HSE06 run on InGaP2(11-20) surface [P3m1], film thickness 8.1 Å finished: computed Eg (direct) = 2.434 eV; vs expt.: bulk Ga0.5In0.5P (alloy, F-43m): band gap 1.98 eV